Simulation summary

[r2SCAN] ZnIn2SSe3 [P1]: formation energy = -0.77 eV per atom